{"compound": "YAgBi2", "space_group": "P4/nmm", "method": "r2SCAN+rVV10", "average interband ε₂ between 800 and 2500 nm": 22}
{"compound": "Hg1 S3 Sb1 Tl1", "space_group": "P21/m", "system": "121Sb Mössbauer spectrum", "method": "r2SCAN+rVV10", "Sb isomer shift relative to InSb [mm/s]": -6.22, "quadrupole coupling eQV_zz at the Sb site [mm/s]": 9.56, "principal component of the electric field gradient at the antimony site [×10²¹ V/m²]": -21.8, "electric field gradient asymmetry η at the antimony nucleus": 0.02}
{"compound": "Ba1 Cl6 Pb1 Tl2", "space_group": "P21/c", "method": "r2SCAN+rVV10", "distance to the convex hull [meV/atom]": 75, "E_coh [eV/atom]": 3.56, "mass density [g/cm³]": 4.98, "formation energy E_f calculated with spin–orbit coupling (SOC) [eV/atom]": -1.697}
{"compound": "Ca3 Pt8 Sb1", "space_group": "R3m", "method": "r2SCAN meta-GGA", "d_NN(Pt–Pt) [Å]": 2.67, "nearest-neighbour Pt–Sb distance [Å]": 2.75, "nearest-neighbour Ca–Pt distance [Å]": 3.03}
{"compound": "Cr1 Mg1 Mn5 O24 P6", "space_group": "P1", "method": "r2SCAN+U shifted to the HSE06 gap", "RI (long-wavelength limit)": 1.78, "ε_∞": 3.16, "RI at 589 nm": 1.83, "birefringence Δn at long wavelengths": 0.118, "birefringence at a wavelength of 589 nm": 0.154, "Abbe number V_d": 16}
{"compound": "As1 Cs2 F8", "space_group": "C2/m", "method": "r2SCAN meta-GGA", "distance to the convex hull [meV/atom]": 47, "E_coh [eV/atom]": 3.47, "mass density [g/cm³]": 3.34}
{"compound": "LaSc5", "space_group": "R32", "method": "r2SCAN meta-GGA", "La 5d PDOS at E_F (states/eV/La atom)": 1.00, "La 4f PDOS at E_F (states/eV/La atom)": 0.17, "Sc 3d PDOS at E_F (states/eV/Sc atom)": 1.24}
{"compound": "IrPdAs", "space_group": "P4/nmm", "method": "r2SCAN meta-GGA", "n(Ir 5d) per atom summed over filled states": 7.9, "normalized first moment of the occupied Ir 5d projected density of states about E_F [eV]": -3.52, "n(Pd 4d) per atom summed over filled states": 9.3, "normalized first moment of the occupied Pd 4d projected density of states about E_F [eV]": -2.74, "n(As 4s) per atom summed over filled states": 1.6, "normalized first moment of the occupied As 4s projected density of states about E_F [eV]": -12.55}